Computed values

SrCu2S2 [I4/mmm] | PET-OMat-S (machine-learned potential) (remark: without LO-TO splitting) | top zone-centre optical mode 295 cm-1
In2AlAs2Sb [Imm2], +1.2% uniaxial strain along [001] | r2SCAN meta-GGA | unit-cell edge length a 4.295 Å | lattice parameter b 4.326 Å | lattice parameter c 18.59 Å | D<sub>calc</sub> 5.079 g/cm³ | ⟨d<sub>NN</sub>⟩ 2.609 Å | shortest Al nearest-neighbour distance 2.523 Å
In<sub>3</sub>Ga<sub>4</sub>P<sub>7</sub> [R3m], (0001) in-plane biaxial strain of -3% | GFN1-xTB (tight binding) | elastic strain energy 19.47 meV/atom | average in-plane normal stress (+ tensile, − compressive) -4.533 GPa
Ga<sub>2</sub>AlSb<sub>3</sub> [Cm], ordered, space group Cm | DFT (PBEsol) | atomic volume 28.7 Å³ per atom
CdPtCl<sub>6</sub> [R-3m] | HSE06@PBE | calculated minimum direct band gap 3.126 eV
GeSb<sub>2</sub>Se<sub>2</sub>Te<sub>2</sub>, two-dimensional crystal, ΔL/L<sub>0</sub> = +2% along the in-plane direction orthogonal to a shortest lattice vector, other dimensions clamped | HSE06@PBE (remark: doubtful) | EA 4.02 eV
Ta<sub>2</sub>NbP<sub>3</sub> [P-6] | PET-OMat-S (machine-learned potential) | compression modulus 156 GPa
BP [P-6m2] | rev-vdW-DF2 | D<sub>calc</sub> 2.171 g/cm³ | ⟨d<sub>NN</sub>⟩ 1.853 Å | unit-cell edge length a 3.210 Å | lattice parameter c 7.164 Å | average distance from the P site to its 3 nearest neighbors 1.853 Å [measured: BP (cubic, F-43m): density = 2.97 g/cm³]